Simulation summary

DFT (PBEsol) run on PbBrI in P3m1, sheet, 1L (remark: doubtful) finished: ionisation energy = 6.4 eV